Computed values

Within DFT (PBEsol), Pb6S3Se2Te (space group P2/m) (-1% uniaxial strain along [100]) is found to have a longest S–neighbour distance in the first coordination sphere of 3.053 Å and an average transverse strain of 0.331 %.